DFT (PBEsol) gives the point defect Bi_{Ge} in W₂GeSi₃ in Amm2, orthorhombic (25% Bi doping) a density of states within about 0.4 eV of the Fermi level of 0.196 states/eV per atom.